Calculated properties

the gas-phase dissociation NbCl5(AsH3) → NbCl5 + AsH3 was studied in ωB97M-V//ωB97X-D3(BJ) (remark: not checked against measurements), where its bond dissociation energy (BDE) at 0 K equals 0.41 eV.
wurtzite AlN with 4.17% Lu on the cation sublattice (stress-free, Al46Lu2N48 SQS supercell, one configuration) was studied in r2SCAN+rVV10, where its volume/cation equals 21.18 Å3, its c-to-a ratio equals 1.597 and its ⟨u⟩ equals 0.3825.
orthorhombic HfSb (Cmcm) (r²SCAN geometry, a < b < c setting) was studied in HSE06, where its resistivity–mean free path product for transport along a, constant-λ approximation equals 26.9 ×10⁻¹⁶ Ω m², its resistivity–mean free path product for transport along b, constant-λ approximation equals 32.0 ×10⁻¹⁶ Ω m², its resistivity–mean free path product for transport along c, constant-λ approximation equals 27.1 ×10⁻¹⁶ Ω m² and its ρ×λ figure of merit (constant mean free path, from the isotropic average of the conductivity tensor) equals 28.5 ×10⁻¹⁶ Ω m².
A boron substitutional on silicon next to a nitrogen substitutional on oxygen in alpha-quartz silicon dioxide (charge +1, spin 1/2, about C1 symmetry, nucleus: O with 1 B at 1.32 Å and 1 Si at 1.65 Å, 2.4 Å from the atom with the most spin) was studied in HSE06, where its ¹⁷O HFC principal value Aii (lowest in magnitude) equals -6.79 MHz, its intermediate-magnitude principal value of the ¹⁷O hyperfine tensor equals -7.19 MHz, its largest-magnitude principal value of the ¹⁷O hyperfine tensor equals -12.7 MHz and its core-polarization contribution to the ¹⁷O isotropic hyperfine coupling constant equals 1.20 MHz.
amorphous InGaZnO4 (cooled at 3 K/ps) (defect-free, quenched sample 1) was studied in r2SCAN ΔSCF (remark: such values missed their lab check; a learned potential made the glass), where its shift in the average binding-energy separation (O 1s minus In 3d) with respect to crystalline In2O3 equals 0.16 eV, its shift in mean XPS binding energy difference (O 1s − Ga 2p), referenced to crystalline β-phase Ga2O3 equals -0.28 eV and its shift in the average binding-energy separation (O 1s minus Zn 2p) with respect to crystalline ZnO equals -0.34 eV.
Within rev-vdW-DF2//r2SCAN+rVV10, atomic Cl adsorbed on a free monolayer of MoS2, with one top S in 16 missing (coverage 0.72 per nm²) (remark: not checked against measurements) is found to have an E_ads (negative for stable adsorption) of -3.14 eV and an adsorption energy using one-half the total energy of free Cl2 as the zero of -1.73 eV.
The etch step (*Ge)3GeH + NH3(g) → (*Ge)2GeH(NH2) + *GeH (NH3 breaking the Ge-Ge back bond) on H/Ge(111) at a coverage of one H on every top-layer Ge atom (1.25 nm² surface cell) was studied in rev-vdW-DF2//r2SCAN+rVV10 (remark: not checked against measurements), where its E_ads of the reactant (negative if bound) equals -0.14 eV and its energy change on forming the product from the separated reactants equals 1.20 eV.
the gas-phase electron–BCl2I collision process yielding the BClI⁺ fragment ion, a neutral Cl atom and 2 free electrons was studied in B2GP-PLYP-D3(BJ)//ωB97X-D3(BJ) (remark: not checked against measurements), where its thermochemical threshold at 0 K equals 11.90 eV.
A Zn atom (neighbours O at 1.86, 1.93, 2.00 and 2.06 Å; nearest metal In at 2.93 Å; 4.37 Å from the defect) at interstitial H (charge 0; as H on metal; nearest metals Zn at 1.7 Å, Zn at 1.7 Å, In at 2.8 Å, Zn at 3.0 Å and In at 3.0 Å) in amorphous indium-zinc oxide (1:5 In:Zn) was studied in r2SCAN (remark: a learned potential made the glass; the structure isn't a minimum in HSE06; this form is never the stable one in HSE06), where its s-like net spin within the atom's PAW radius equals -0.009 electrons, its on-site p spin magnetisation within the PAW radius equals -0.003 electrons and its on-site d spin population (PAW sphere) equals 0.069 electrons.
Mo(321): BHOC(CH3)(CHC(CH3)(O))* -> BOC(CH3)(CHC(CH3)(O))* + H* was studied in rev-vdW-DF2 (remark: this method missed its lab check), where its activation barrier relative to the adsorbed reactant equals 0.20 eV.
a pair of neutral F and Y atoms in vacuum (energies in the center-of-mass system, classical scattering by the repulsive branch of the lowest state identified) was studied in scalar-relativistic Hartree-Fock (remark: not checked against measurements), where its transport cross section at 100 eV equals 2.77 Å², its transport cross section at 300 eV equals 1.68 Å², its transport cross section at 1000 eV equals 0.838 Å² and its transport cross section at 3000 eV equals 0.375 Å².
Within optB88-vdW on rev-vdW-DF2 geometries, an ordered monolayer of C6H6O (R-OH → RO* + ½ H2, R = phenyl) on bare Cu(111) substrate (4.55 molecules/nm², 2 per cell) (remark: not checked against measurements) is found to have a reaction energy per molecule relative to the uncoated surface and gas-phase molecules (negative = favorable) of -0.74 eV.
Within rev-vdW-DF2, AlHF(ads) → AlH(ads) + F(ads) on the Ru(0001) surface (remark: this method missed its lab check) is found to have an activation barrier relative to the adsorbed reactant of 1.99 eV.
the reaction MoCl4(g) + Si3H8(g) → MoSi2(s) + SiCl4(g) + 4 H2(g) was studied in rev-vdW-DF2 (remark: this method missed its lab check, putting depositions too far uphill), where its ΔE_elec of reaction equals -4.66 eV, its thermodynamic driving force as ΔG of reaction at 200 °C, each gas at 1 bar equals -5.85 eV, its thermodynamic driving force as ΔG of reaction at 300 °C, each gas at 1 bar equals -6.06 eV and its thermodynamic driving force as ΔG of reaction at 400 °C, each gas at 1 bar equals -6.28 eV.
HF2⁻-induced splitting of the Si–O bond in the borosilicate glass model Si(OH)3-OB(OH)2 under aqueous conditions (3 additional explicit water molecules, 1 M etchant, associative mechanism) was studied in ωB97M-V/C-PCM//B3LYP-D4 (remark: this method missed its lab check; the change with temperature is unreliable), where its log10(k_Eyring/s⁻¹) per bond at 80 °C with 1 mol/L etchant equals 5.9.
an unsupported GaN(110) film (NaCl structure, Fm-3m, 7 cation layers) (pristine surface) was studied in HSE06 on r2SCAN+rVV10 geometries (remark: not checked against measurements; unsure, as the film's gap is nearly or fully closed in r2SCAN+rVV10; it may have no barrier to the lower form; only metastable), where its specific surface energy (mean of both faces) equals 2.10 J/m^2 and its formation energy E_f with respect to bulk wurtzite (P63mc) equals 1438.6 meV per cation.
Within r2SCAN+rVV10, a 180° wall with an (010) wall plane in the polar o-phase (Pca2_1) of ZrO2 (tetragonal pattern retained, polar layers in registry, εa = 0% and εb = -3% normal to the polar axis) (remark: not checked against measurements) is found to have a domain wall formation energy (DWE) of 420.9 mJ/m², an Em of the whole wall for one step, with O retained in its cation tetrahedron of 16.3 mJ/m², a field needed for barrier-free propagation of the wall as a whole at T = 0 K (oxygen stays in the same cation tetrahedron) of 1.3 MV/cm, a change of P across the DW, with O remaining inside its cation tetrahedron of 120.8 μC/cm² and a domain-wall expansion (wall-normal) of 13 pm.
Within scalar-relativistic PBE0, a pair of neutral He and Lu atoms in vacuum (energies in the center-of-mass system, classical scattering by the repulsive branch of the lowest state identified) (remark: not checked against measurements) is found to have a transport cross section at 100 eV of 1.72 Å², a transport cross section at 300 eV of 0.880 Å², a transport cross section at 1000 eV of 0.377 Å² and a transport cross section at 3000 eV of 0.153 Å².
W on Sc's site at the coherent twin boundary on (111) in Al3Sc (Pm-3m) (a mirror twin) was studied in PBEsol on rescaled r2SCAN geometries (VASP) (remark: not checked against measurements; the reference site may not be converged), where its segregation energy at the site closest to the fault plane (negative = bound) equals 0.040 eV and its segregation energy at the lowest-energy site near the fault (negative = bound) equals -0.104 eV.
Within HSE06, V_O with added F near the a-Al2O3/a-InGaZnO4 interface (0.2 Å into the a-InGaZnO4 from interface 1) (remark: one site in one model; a lower structure may be missing; includes a wider rearrangement of the stack; not checked against measurements) is found to have an Eb(F) referenced to F interstitial 6.3 Å inside a-InGaZnO4, bound > 0, EF = EC of a-InGaZnO4 of 1.74 eV.
gaseous CaBr2 (name: calcium dibromide) was studied in r2SCAN-D4//ωB97X-D3(BJ) (remark: not checked against measurements), where its IE_v equals 9.39 eV, its IP_ad equals 8.94 eV, its vertical electron affinity (VEA) equals 0.98 eV, its adiabatic electron affinity EA_ad equals 1.18 eV and its negative-ion vertical detachment energy equals 1.38 eV.
Within scalar-relativistic Hartree-Fock, a pair of neutral N and Ni atoms in vacuum (head-on impact, CM-frame energies, lowest electronic state obtained) (remark: not checked against measurements) is found to have a r_min at 10 eV of 1.206 Å, a r_min at 30 eV of 0.950 Å, a r_min at 100 eV of 0.714 Å, a r_min at 300 eV of 0.539 Å, a r_min at 1000 eV of 0.3649 Å and a r_min at 3000 eV of 0.2261 Å.
the reaction Rh(acac)(cod)* → Rh(cyclo[CH2CH2CHCHCH2CHCHCH])(acac)* + H* on Rh(111) precovered with 10.2 H per nm² (1.57 nm² cell, acac: acetylacetonate, cod: 1,5-cyclooctadiene) was studied in r2SCAN+rVV10//rev-vdW-DF2 (remark: the same calculation in rev-vdW-DF2 missed its lab check on clean surfaces' barriers; any barrier to entering the layer is left out; the slab's lower magnetic state isn't used), where its transition-state level on the energy profile, with the gas-phase reactant as zero equals -2.14 eV.
Within harmonic free energies on RPBE//rev-vdW-DF2, an adlayer of atomic N on Sc/Si-terminated ScSi(010) (axes c < a < b) (1.16 nm² cell) (remark: not checked against measurements; rough, and ignores reactions; a lower bound, as no denser layer was counted) is found to have a θeq at 200 °C and 10 Pa N2 of 13.8 per nm², a θeq at 300 °C and 10 Pa N2 of 13.8 per nm² and a θeq at 400 °C and 10 Pa N2 of 13.8 per nm².